Calculated properties

Q: What does GGA-PBEsol give for tetragonal AgPd15Sn4 in P4/mmm, no. 123?
A: The density of states within about 0.4 eV of the Fermi level is 0.640 states/eV per atom, the shear modulus (Hill average) is 52.17 GPa, the Young's modulus (Hill average) is 142.6 GPa, the elastic constant C11 is 217.1 GPa, the elastic constant C12 is 160.2 GPa and the elastic constant C13 is 157.1 GPa.

Task: estimate the WC result for cubic AuCu3Te2 in I4_132, no. 214.
Answer: density of states within about 0.4 eV of the Fermi level 0.241 states/eV per atom

Q: What does r²SCAN give for tetragonal PPt8Sc2 in P4/mmm, no. 123 (at 3 GPa)?
A: The density of states within about 0.4 eV of the Fermi level is 0.364 states/eV per atom.

Q: What does GGA-PBEsol give for tetragonal FeNiPt6 in P4/mmm, no. 123 (+4.5% biaxial strain in the (001) plane, other dimensions held)?
A: The density of states within about 0.4 eV of the Fermi level is 1.354 states/eV per atom, the spin polarisation near the Fermi level is -19.35 %, the largest spin moment on one atom is 3.298 μB, the energy relative to the unstrained cell is 87.58 meV/atom and the mean in-plane stress, positive in tension is 19.58 GPa.

Task: estimate the GGA-PBEsol result for monoclinic In2S2ScSi in C2/c, no. 15.
Answer: density of states within about 0.4 eV of the Fermi level 0.276 states/eV per atom

Task: estimate the optB88-vdW result for monoclinic HfNi3P4PdTi2 in Pm, no. 6 (+2% biaxial strain in the (001) plane).
Answer: density of states within about 0.4 eV of the Fermi level 0.402 states/eV per atom

Task: estimate the TM result for tetragonal Al2Ni9Si in P4/mmm, no. 123.
Answer: density of states within about 0.4 eV of the Fermi level 0.915 states/eV per atom

Q: What does LDA give for tetragonal Ag2O4Sc in I4_1/a, no. 88 (-1.5% uniaxial strain along [001]) (remark: doubtful: the average over energy may be far from the value at the Fermi level itself, and can even change the other way)?
A: The density of states within about 0.4 eV of the Fermi level is 0.507 states/eV per atom.